Computed values

CsCl-type LiAg (space group Pm-3m, no. 221); PBE+D3 (remark: doubtful); average Fermi velocity 8.979 10⁵ m/s
ScIn3Al2N6 (space group Cm, no. 8); DFT (PBEsol); conduction-band effective mass 0.20 m_0
Ni2MnIn (space group Fm-3m), (110) surface, 4.2 Å film; DFT (PBEsol); calculated electronic band gap 0.00 eV
W3Pd2GeSi3 (space group Fmm2, no. 42); TPSS (remark: doubtful: it includes the strain energy of another functional's geometry); energy relative to the composition-weighted average of WGeSi and WPdSi in their I4mm forms 154.4 meV atom⁻¹